| crystal | space group | case | method | remark | result |
|---|---|---|---|---|---|
| amorphous 1:2:1 indium-gallium-zinc oxide | - | mean spectrum of 32 random O atoms, defect-free, 1 eV broadening, energy scale calibrated to ZnO's measured peak | r²SCAN with half a core hole | not checked against measurements; a learned potential made the glass | peak cross-section of the O K-edge absorption (1st of 2 peaks) 0.95 Mb; peak cross-section of the O K-edge absorption (2nd of 2 peaks) 0.95 Mb |
| anatase titanium(IV) oxide | - | substitutional copper on the titanium site, charge -1, spin 1, about D2d symmetry, nucleus: Ti with 6 O at 1.87 to 1.98 Å, 3.74 Å from the atom with the most spin, mean of 4 alike | PBEsol on HSE06 geometries | not checked against measurements | quadrupole coupling eQVzz/h of ⁴⁷Ti -9.25 MHz |
| amorphous In-Ga oxide (In:Ga = 1:5) | - | Ga atom (bonded to 5 O; 3.88 Å from the defect) at an O vacancy (charge +2; the missing O was bonded to 3 Ga; nearest metals Ga at 2.0 Å, Ga at 2.1 Å, Ga at 2.5 Å, In at 3.0 Å and Ga at 3.3 Å) | LAK on r²SCAN geometries | such values missed their lab check; a learned potential made the glass | quadrupole coupling C_Q of ⁷¹Ga -14.8 MHz |
| Ir | Fm-3m | free-standing 0.67 nm thick (111) film, 3 atomic layers | PBEsol on rescaled r²SCAN geometries | this method missed its lab check on elements' work functions | work function 5.51 eV |